When Ta6VSiC4 in P-6m2 is calculated with GGA-PBEsol, the net magnetic moment is 0.11 μB/atom.

We ran GGA-PBE on Ba3Ti3O8 in C2/m and found that its net magnetic moment is 0.14 μB/atom.

We ran GGA-PBEsol on Hf5Co4Ni in P4/mmm ((001)-plane biaxial strain: +1%) and found that its net magnetic moment is 0.00 μB/atom.

We ran rev-vdW-DF2 on CdNiGe2O4 in Cm and found that its net magnetic moment is 0.19 μB/atom.